Calculated properties

[HSEsol] spinel cadmium selenochromite in #227: static k value = 11.1 [observed: static permittivity 14.2 (spinel, 295 K)]